{"formula": "amorphous InGaZnO_x (In/Ga/Zn molar ratio 4/2/3)", "case": "O atom (bonded to 3 In and 1 Zn; 3.21 Å from the defect) at an O vacancy (charge 0; the missing O was bonded to 3 In and 1 Zn; nearest metals In at 1.8 Å, Zn at 1.8 Å, In at 2.5 Å, In at 3.1 Å and Zn at 3.6 Å)", "xc": "LAK on r²SCAN geometries", "remark": "such values missed their lab check; a learned potential made the glass", "¹⁷O quadrupole coupling constant (C_Q) [MHz]": -2.71}
{"formula": "amorphous InGaZnO_x (In/Ga/Zn molar ratio 10/1/1)", "case": "O atom (bonded to 4 In; 2.60 Å from the defect) at an O vacancy holding one H (charge -1; as H on metal; the missing O was bonded to 4 In; nearest metals In at 2.2 Å, In at 2.2 Å, In at 2.2 Å, In at 2.3 Å and In at 3.6 Å)", "xc": "LAK on r²SCAN geometries", "remark": "such values missed their lab check; a learned potential made the glass; it may ionize in a larger cell; metals trap two of the electrons, and in HSE06 such forms are almost never as stable as charge +1", "¹⁷O quadrupole coupling constant (C_Q) [MHz]": -2.27}
{"formula": "amorphous In-Ga-Zn oxide (In:Ga:Zn = 2:1:3)", "case": "O atom (bonded to 1 In, 1 Ga and 2 Zn; 2.80 Å from the defect) at interstitial H (charge -1; as H on metal; nearest metals Zn at 1.6 Å, Zn at 1.9 Å, Zn at 2.8 Å, Zn at 3.0 Å and In at 3.1 Å)", "xc": "LAK on r²SCAN geometries", "remark": "such values missed their lab check; a learned potential made the glass; the structure isn't a minimum in HSE06; usually not the lowest form at this charge; the sign means little, as η is near 1", "¹⁷O quadrupole coupling constant (C_Q) [MHz]": 2.63}
{"formula": "amorphous In-Ga-Zn oxide (In:Ga:Zn = 5:1:6)", "case": "O atom (bonded to 1 Ga and 3 Zn; 3.86 Å from the defect) at interstitial H (charge +1; as a hydroxyl; nearest metals Zn at 2.5 Å, In at 2.5 Å, Ga at 2.6 Å, Zn at 2.7 Å and Zn at 3.0 Å)", "xc": "r2SCAN", "remark": "such values missed their lab check; a learned potential made the glass; includes a lasting rearrangement of the glass", "¹⁷O quadrupole coupling constant (C_Q) [MHz]": -2.72, "EFG tensor asymmetry": 0.28}
{"formula": "amorphous InGaZnO_x (In/Ga/Zn molar ratio 2/2/1)", "case": "O atom (bonded to 3 In and 1 Ga; 3.55 Å from the defect) at interstitial H (charge +1; as a hydroxyl; nearest metals Ga at 2.3 Å, Ga at 2.3 Å, Zn at 2.4 Å, Zn at 2.5 Å and In at 2.6 Å)", "xc": "r2SCAN", "remark": "such values missed their lab check; a learned potential made the glass; includes a lasting rearrangement of the glass", "¹⁷O quadrupole coupling constant (C_Q) [MHz]": 2.68, "EFG tensor asymmetry": 0.56}
{"formula": "a-InGaZnO4", "case": "O atom (bonded to 3 In and 1 Zn at 1.92 to 2.32 Å), defect-free, quenched sample 2", "xc": "r²SCAN with semicore states", "remark": "such values missed their lab check; a learned potential made the glass", "¹⁷O quadrupole coupling constant (C_Q) [MHz]": 4.89}
{"formula": "amorphous InGaZnO_x (In/Ga/Zn molar ratio 1/2/1)", "case": "O atom (bonded to 2 In and 2 Ga; 2.95 Å from the defect) at interstitial H (charge -1; as H on metal; nearest metals Zn at 1.7 Å, Ga at 1.9 Å, Ga at 2.5 Å, Ga at 2.8 Å and Zn at 3.1 Å)", "xc": "HSE06 on r²SCAN geometries", "remark": "such values missed their lab check; a learned potential made the glass; usually not the lowest form at this charge; includes a lasting rearrangement of the glass", "¹⁷O quadrupole coupling constant (C_Q) [MHz]": 3.18}
{"formula": "a-Ga2O3", "case": "O atom (bonded to 3 Ga at 1.88 to 1.92 Å) (the higher in coupling of 2 such), defect-free, quenched sample 2", "xc": "r²SCAN with semicore states", "remark": "such values missed their lab check; a learned potential made the glass", "¹⁷O quadrupole coupling constant (C_Q) [MHz]": 5.46}
{"formula": "amorphous In-Ga-Zn oxide (In:Ga:Zn = 2:1:1)", "case": "O atom (bonded to 3 In and 1 Zn; 3.24 Å from the defect) at an O vacancy (charge 0; the missing O was bonded to 2 In, 1 Ga and 1 Zn; nearest metals Ga at 1.7 Å, In at 2.0 Å, In at 2.2 Å, Zn at 2.2 Å and Zn at 3.1 Å)", "xc": "HSE06 on r²SCAN geometries", "remark": "such values missed their lab check; a learned potential made the glass; it may ionize in a larger cell", "¹⁷O quadrupole coupling constant (C_Q) [MHz]": 1.93}
{"formula": "amorphous In-Ga oxide (In:Ga = 3:1)", "case": "O atom (bonded to 3 In and 1 Ga; 2.72 Å from the defect) at interstitial H (charge -1; as H on metal; nearest metals In at 1.7 Å, Ga at 2.3 Å, In at 3.0 Å, Ga at 3.2 Å and Ga at 3.2 Å)", "xc": "LAK on r²SCAN geometries", "remark": "such values missed their lab check; a learned potential made the glass; the structure isn't a minimum in HSE06; usually not the lowest form at this charge; includes a lasting rearrangement of the glass", "¹⁷O quadrupole coupling constant (C_Q) [MHz]": -2.23}
{"formula": "amorphous In-Ga-Zn oxide (In:Ga:Zn = 1:1:2)", "case": "O atom (bonded to 2 Ga and 2 Zn; 3.00 Å from the defect) at interstitial H (charge +1; as a hydroxyl; nearest metals In at 2.5 Å, Zn at 2.5 Å, Zn at 2.5 Å, Ga at 2.9 Å and In at 3.2 Å)", "xc": "HSE06 on r²SCAN geometries", "remark": "such values missed their lab check; a learned potential made the glass", "¹⁷O quadrupole coupling constant (C_Q) [MHz]": -2.34}
{"formula": "amorphous InGaZnO_x (In/Ga/Zn molar ratio 4/1/1)", "case": "O atom (bonded to 3 In and 1 Ga; 2.73 Å from the defect) at interstitial H (charge -1; as H on metal; nearest metals Zn at 1.6 Å, In at 1.8 Å, In at 3.0 Å, Ga at 3.2 Å and In at 3.2 Å)", "xc": "HSE06 on r²SCAN geometries", "remark": "such values missed their lab check; a learned potential made the glass; usually not the lowest form at this charge", "¹⁷O quadrupole coupling constant (C_Q) [MHz]": 2.84}
{"formula": "amorphous InZnO_x (In/Zn = 1/3)", "case": "O atom (bonded to 1 In and 3 Zn; 2.93 Å from the defect) at an O vacancy holding one H (charge +1; as H on metal; the missing O was bonded to 3 In and 1 Zn; nearest metals Zn at 2.0 Å, In at 2.1 Å, In at 2.2 Å, In at 2.7 Å and Zn at 2.8 Å)", "xc": "r2SCAN", "remark": "such values missed their lab check; a learned potential made the glass", "¹⁷O quadrupole coupling constant (C_Q) [MHz]": 3.16, "EFG tensor asymmetry": 0.63}
{"formula": "amorphous In-Ga-Zn oxide (In:Ga:Zn = 1:4:1)", "case": "O atom (bonded to 2 Ga and 1 Zn; 3.46 Å from the defect) at an O vacancy (charge 0; the missing O was bonded to 3 Ga; nearest metals Ga at 1.6 Å, Ga at 1.7 Å, Ga at 2.4 Å, Ga at 2.8 Å and Ga at 3.2 Å)", "xc": "LAK on r²SCAN geometries", "remark": "such values missed their lab check; a learned potential made the glass", "¹⁷O quadrupole coupling constant (C_Q) [MHz]": 5.63}
{"formula": "amorphous In-Ga-Zn oxide (In:Ga:Zn = 3:2:1)", "case": "O atom (bonded to 3 In; 3.20 Å from the defect) at an O vacancy (charge +2; the missing O was bonded to 2 In and 1 Ga; nearest metals In at 2.2 Å, Ga at 2.3 Å, In at 2.6 Å, In at 3.0 Å and Ga at 3.4 Å)", "xc": "HSE06 on r²SCAN geometries", "remark": "such values missed their lab check; a learned potential made the glass; the sign means little, as η is near 1", "¹⁷O quadrupole coupling constant (C_Q) [MHz]": 5.16}
{"formula": "amorphous In-Ga-Zn oxide (In:Ga:Zn = 2:1:2)", "case": "O atom (bonded to 2 In, 1 Ga and 1 Zn at 2.03 to 2.18 Å), defect-free, quenched sample 1", "xc": "r2SCAN", "remark": "such values missed their lab check; a learned potential made the glass", "¹⁷O quadrupole coupling constant (C_Q) [MHz]": -2.93, "EFG tensor asymmetry": 0.61}
{"formula": "amorphous In-Ga oxide (In:Ga = 2:1)", "case": "O atom (bonded to 3 In and 1 Ga at 1.95 to 2.18 Å), defect-free, quenched sample 2", "xc": "LAK on r²SCAN geometries", "remark": "such values missed their lab check; a learned potential made the glass", "¹⁷O quadrupole coupling constant (C_Q) [MHz]": -1.76}
{"formula": "amorphous InGaZnO_x (In/Ga/Zn molar ratio 1/1/4)", "case": "O atom (bonded to 1 Ga and 3 Zn at 1.82 to 2.44 Å), defect-free, quenched sample 2", "xc": "r²SCAN with semicore states", "remark": "such values missed their lab check; a learned potential made the glass", "¹⁷O quadrupole coupling constant (C_Q) [MHz]": 2.20}
{"formula": "amorphous InGaZnO_x (In/Ga/Zn molar ratio 3/1/1)", "case": "O atom (bonded to 3 In; 2.66 Å from the defect) at an O vacancy (charge 0; the missing O was bonded to 4 In; nearest metals In at 1.9 Å, In at 2.0 Å, In at 2.6 Å, In at 2.6 Å and In at 3.6 Å)", "xc": "HSE06 on r²SCAN geometries", "remark": "such values missed their lab check; a learned potential made the glass", "¹⁷O quadrupole coupling constant (C_Q) [MHz]": 5.88}
{"formula": "amorphous GaZnO_x (Ga/Zn = 5/1)", "case": "O atom (bonded to 2 Ga and 1 Zn at 1.84 to 2.07 Å), defect-free, quenched sample 2", "xc": "LAK on r²SCAN geometries", "remark": "such values missed their lab check; a learned potential made the glass", "¹⁷O quadrupole coupling constant (C_Q) [MHz]": 5.03}
{"formula": "amorphous InGaZnO_x (In/Ga/Zn molar ratio 2/3/1)", "case": "O atom (bonded to 1 In, 2 Ga and 1 Zn; 3.40 Å from the defect) at interstitial H (charge +1; as a hydroxyl; nearest metals Ga at 2.6 Å, In at 2.6 Å, Ga at 2.7 Å, In at 2.8 Å and In at 3.0 Å)", "xc": "LAK on r²SCAN geometries", "remark": "such values missed their lab check; a learned potential made the glass", "¹⁷O quadrupole coupling constant (C_Q) [MHz]": 3.21}
{"formula": "amorphous InZnO_x (In/Zn = 1/1)", "case": "O atom (bonded to 1 In and 3 Zn; 3.56 Å from the defect) at interstitial H (charge -1; as H on metal; nearest metals Zn at 1.6 Å, In at 1.9 Å, Zn at 2.4 Å, Zn at 2.7 Å and In at 2.8 Å)", "xc": "HSE06 on r²SCAN geometries", "remark": "such values missed their lab check; a learned potential made the glass; usually not the lowest form at this charge", "¹⁷O quadrupole coupling constant (C_Q) [MHz]": 3.48}
{"formula": "amorphous InGaZnO_x (In/Ga/Zn molar ratio 1/3/6)", "case": "O atom (bonded to 2 Ga and 2 Zn at 1.89 to 2.17 Å), defect-free, quenched sample 2", "xc": "HSE06 on r²SCAN geometries", "remark": "such values missed their lab check; a learned potential made the glass", "¹⁷O quadrupole coupling constant (C_Q) [MHz]": -2.63}
{"formula": "amorphous In-Zn oxide (In:Zn = 1:2)", "case": "O atom (bonded to 1 In and 3 Zn; 2.93 Å from the defect) at interstitial H (charge -1; as a hydroxyl; nearest metals Zn at 2.4 Å, Zn at 2.5 Å, In at 2.6 Å, In at 2.6 Å and In at 2.8 Å)", "xc": "LAK on r²SCAN geometries", "remark": "such values missed their lab check; a learned potential made the glass; it may ionize in a larger cell; metals trap two of the electrons, and in HSE06 such forms are almost never as stable as charge +1; includes a lasting rearrangement of the glass", "¹⁷O quadrupole coupling constant (C_Q) [MHz]": 2.67}